Simulation summary

Crystal, Case, Method, Remark, Decadic logarithm of the Eyring–Polanyi rate per bond in s⁻¹ at 80 °C with the pre-formed etchant complex at 1 mol dm⁻³
the aqueous cleavage of the B-O bond of B(OH)F-OSi(OH)3 (a cluster model of borosilicate glass) by HF2⁻ with NH4⁺, "3 further explicit waters, etchant at 1 mol/L, its parts already together, associative path", PBE0-D3(BJ)/SMD//B3LYP-D4, "this method missed its lab check; the change with temperature is unreliable; rough, as its top isn't a saddle", 5.6